Calculated properties

Within r2SCAN, monoclinic ScGa<sub>3</sub>Al<sub>2</sub>N<sub>6</sub> [#8] is found to have a lattice constant a of 11.70 Å, a lattice constant b of 3.212 Å, a lattice constant c of 7.620 Å, a density of 4.691 g/cm³, a mean distance to the nearest neighbour of 1.927 Å and a β of the conventional cell of 104.2 °.

triclinic NaLiAu<sub>2</sub>I<sub>2</sub>Br<sub>4</sub> [#1] was studied in r2SCAN, where its lattice constant a equals 6.789 Å, its lattice constant b equals 7.298 Å and its lattice constant c equals 7.696 Å.

Within PBE, rhombohedral Hf<sub>2</sub>TaWC<sub>3</sub> [#160] is found to have a lattice constant a of 3.184 Å and a lattice constant c of 30.82 Å.

triclinic Pb<sub>3</sub>S<sub>2</sub>Se [#2] was studied in r2SCAN, where its lattice constant a equals 4.277 Å, its lattice constant b equals 8.551 Å and its lattice constant c equals 9.548 Å.